Computed values

Task: estimate the PBE+D3 result for orthorhombic ordered In<sub>0.5</sub>Ga<sub>0.25</sub>Al<sub>0.25</sub>P (space group Pmm2).
Answer: electron effective mass m* 0.14 m0

Task: estimate the revTPSS result for tetragonal AgCuIn<sub>2</sub>Se<sub>4</sub> (space group I-4) (remark: doubtful: it includes the strain energy of another functional's geometry).
Answer: formation energy from the elements -0.33 eV/atom

Q: What does SevenNet-l3i5+D3(BJ) (machine-learned potential) give for RbYF4 (space group R-3m)?
A: The formation energy from the elements is -3.77 eV/atom.

Q: What does r2SCAN give for a sheet of MoTe2 (two layers, parallel, Te over a hollow)?
A: The theoretical direct band gap is 1.105 eV.

Task: estimate the PBE+D3(BJ) result for a sheet of ZrS2 (two layers, turned 180°, S over S).
Answer: electron affinity 5.44 eV

Q: What does r2SCAN give for tetragonal NbMo<sub>3</sub> (space group P4/mmm)?
A: The D(E) averaged from about 0.4 eV below to about 0.4 eV above E<sub>F</sub> is 0.517 states/eV per atom.

Q: What does PBE give for orthorhombic K<sub>2</sub>PtSe<sub>2</sub> (space group Immm)?
A: The formation energy from the elements is -0.91 eV/atom.

Q: What does r2SCAN give for an isolated sheet of titanium diselenide (TiSe<sub>2</sub>) (parallel-stacked bilayer, Se on top of Ti)?
A: The vacuum work function is 5.45 eV.

Task: estimate the SevenNet-l3i5 (machine-learned potential) result for tetragonal La<sub>2</sub>MnCoSi<sub>2</sub> (space group P-4m2).
Answer: formation energy from the elements -0.62 eV/atom

Q: What does PBE+D3 give for tetragonal ordered Mg<sub>0.5</sub>Zn<sub>0.5</sub>O (space group P-4m2) (remark: doubtful: it includes the strain energy of another functional's geometry)?
A: The formation energy from the elements is -1.99 eV/atom.

Task: estimate the HSE06 result for an isolated sheet of tin disulfide (SnS<sub>2</sub>) (2L, θ = 180°, S aligned over a deeper S atom).
Answer: VBM depth below vacuum 7.31 eV

Q: What does r2SCAN give for an isolated sheet of Bi<sub>2</sub>Se<sub>2</sub>Te (two monolayers in the same orientation, selenium above selenium)?
A: The theoretical direct band gap is 1.461 eV.

Task: estimate the LDA result for hexagonal Pb<sub>2</sub>CGe (space group P6<sub>3</sub>mc).
Answer: formation energy from the elements 1.08 eV/atom

Task: estimate the PBE+D3(BJ) result for rhombohedral ordered NbSTe<sub>0.5</sub>Se<sub>0.5</sub> (space group R3m) (superlattice, 1/1 stacking).
Answer: formation energy from the elements -0.90 eV/atom

Task: estimate the r2SCAN result for trigonal HgPbMg<sub>2</sub>Se<sub>4</sub> (space group P3m1) (superlattice, 1/1 stacking).
Answer: volume per atom 30.0 Å3/atom

Q: What does rev-vdW-DF2 give for an isolated sheet of TaSSe (parallel-stacked bilayer, Se on top of Ta) (remark: doubtful)?
A: The vacuum work function is 5.85 eV.

Q: What does PBE give for Hf3Ta3Ti2 (space group Pmmm) (1 + 1 superlattice)?
A: The D(E) averaged from about 0.4 eV below to about 0.4 eV above E<sub>F</sub> is 1.709 states/eV per atom, the spin polarization near E<sub>F</sub> is 2.20 % and the largest local spin magnetic moment μ<sub>spin</sub> is 0.570 Bohr magnetons.

Q: What does LDA give for an isolated sheet of cadmium fluoride (CdF<sub>2</sub>) (remark: doubtful: it includes the strain energy of another functional's geometry)?
A: The formation energy from the elements is -2.14 eV/atom.

Q: What does SCAN give for orthorhombic ZrSnSe<sub>2</sub>S<sub>2</sub> (space group Cmmm) (superlattice, 3/3 stacking) (remark: doubtful: it includes the strain energy of another functional's geometry)?
A: The formation energy from the elements is -0.88 eV/atom.

Task: estimate the PBEsol result for orthorhombic ordered Al<sub>0.5</sub>Ga<sub>0.5</sub>P<sub>0.5</sub>As<sub>0.5</sub> (space group Pmm2) (superlattice, 1/1 stacking).
Answer: electron effective mass m* 0.31 m0

Q: What does PBEsol give for BaPbHf2O6 (space group P4/mmm) (remark: doubtful)?
A: The hole effective mass (harmonic mean over directions) is 1.518 m0.

Q: What does LDA give for monoclinic ordered GeS<sub>0.25</sub>Se<sub>0.25</sub>Te<sub>0.5</sub> (space group Pm)?
A: The hole effective mass (harmonic mean over directions) is 0.229 m0.

Q: What does PBE+D3(BJ) give for an isolated sheet of tin diselenide (SnSe<sub>2</sub>) (2L, θ = 0°, Se aligned over a deeper Se atom)?
A: The interlayer binding energy of the bilayer is 0.349 J/m^2.

Q: What does PBE give for Zn4S3Se (space group Cm)?
A: The electron effective mass m* is 0.15 m0.